Calculated properties

4H-SiC, defect pair of a carbon-on-silicon antisite and the hydrogen interstitial (C_Si–Hᵢ), 4H polytype, charge +1, on the Si site with 4 C at 1.88 to 1.89 Å; r²SCAN (remark: such values missed their lab check; the frozen core may make Si's shifts 10 to 20% too large); initial-state chemical shift of the Si 2p binding energy with respect to the defect-free host, averaged over 3 atoms located 2.9 Å from the center of the defect: 0.14 eV; initial-state chemical shift of the Si 2p binding energy with respect to the defect-free host, averaged over 5 atoms located 3.0 Å from the center of the defect: 0.57 eV; initial-state chemical shift of the Si 2p binding energy with respect to the defect-free host, averaged over 3 atoms located 3.3 Å from the center of the defect: 0.56 eV
diamond cubic Si [Fd-3m], Sn on Si's site next to interstitial Li, charge +1; r²SCAN (remark: such values missed their lab check; one k-point can split like atoms by about 0.3 eV; the frozen core may make Si's shifts 10 to 20% too large); initial-state chemical shift of the Si 2p binding energy with respect to the defect-free host, averaged over 2 atoms located 2.1 Å from the center of the defect: 0.41 eV; initial-state chemical shift of the Si 2p binding energy with respect to the defect-free host, averaged over 4 atoms located 3.1 Å from the center of the defect: 0.44 eV; initial-state chemical shift of the Si 2p binding energy with respect to the defect-free host, averaged over 2 atoms located 3.4 Å from the center of the defect: 0.53 eV; initial-state chemical shift of the Si 2p binding energy with respect to the defect-free host, averaged over 2 atoms located 3.5 Å from the center of the defect: 0.18 eV; initial-state Si 2p core-level binding energy shift relative to the pristine crystal for an atom 4.1 Å from the defect center: 0.45 eV; initial-state chemical shift of the Si 2p binding energy with respect to the defect-free host, averaged over 3 atoms located 4.9 Å from the center of the defect: 0.21 eV
alpha-quartz SiO2 [P3221], Hf on Si's site next to interstitial H, charge +1; r²SCAN (remark: such values missed their lab check; the frozen core may make Si's shifts 10 to 20% too large); initial-state Si 2p core-level binding energy shift relative to the pristine crystal for an atom 2.6 Å from the defect center: 1.49 eV; initial-state Si 2p core-level binding energy shift relative to the pristine crystal for an atom 3.6 Å from the defect center: 0.58 eV; Si 2p binding energy shift from the defect-free crystal in the initial-state approximation, for one atom 3.9 Å from the defect centre (lower value of 2 site types at this distance): 0.86 eV; initial-state Si 2p core-level shift (CLS, binding-energy scale) from pristine bulk for one atom in the shell 3.9 Å from the defect center, higher in value of the shell's 2 site classes: 0.93 eV; initial-state Si 2p core-level binding energy shift relative to the pristine crystal for an atom 4.1 Å from the defect center: 0.56 eV; initial-state Si 2p core-level binding energy shift relative to the pristine crystal for an atom 4.3 Å from the defect center: 0.94 eV